Compound  System  Method  Remark  Activation barrier with respect to the separately adsorbed reactants [eV]
the reaction SiH4* + Br* → SiH3* + HBr* on Si-terminated tetragonal WSi2(112) precovered with 6.4 Br per nm²  1.24 nm² cell  optB88-vdW//rev-vdW-DF2  the same calculation in rev-vdW-DF2 missed its lab check on clean surfaces' barriers; the surface itself rearranges; the layer rearranges into a higher form than its reference, and a lower one may exist; the layer has a lower arrangement that the search missed; the barrier may be too high, as the path starts above the reactants' lowest state  2.36
the reaction Ti(CH3)Cl3* + H* → TiCl3* + CH4* on Al-terminated γ-TiAl(110) precovered with 8.8 H per nm²  1.37 nm² cell  r²SCAN+rVV10//rev-vdW-DF2  the same calculation in rev-vdW-DF2 missed its lab check on clean surfaces' barriers; the energy of spin polarization is rev-vdW-DF2's; the slab's lower magnetic state isn't used  0.89